Calculations on KBF₄ [P2₁3, #198] with r2SCAN yield an E_form of -3.2 eV atom⁻¹. When KBF4 (Pnma) is measured, the formation enthalpy is -1887 kJ/mol (single crystal, 298 K, reaction calorimetry).
With r2SCAN+U, we obtain for Co₈(IO₃)(SO₄)₇F [Pm, #6] an E_form of -1.5 eV atom⁻¹.
With r2SCAN+rVV10, we obtain for Sr3Te2Br2 [R-3m] an E_form of -2.2 eV atom⁻¹.
With r2SCAN+rVV10, we obtain for Zr₆Mo₁₂O₄₇Te [Cm, #8] an E_form of -2.5 eV atom⁻¹.